Calculated properties

formula & symmetry & theory & mean distance from Mo to its 6 nearest neighbours [Å] \\
\hline
TiCrMo & Imma & r2SCAN meta-GGA & 2.534 \\